First-principles data

Crystal, Symmetry, Functional, DFT+SOC formation energy [eV atom⁻¹], Density of states at the Fermi level with spin-orbit coupling [per eV per atom]
LuCmN2, R-3m, r²SCAN, -1.787, 0.07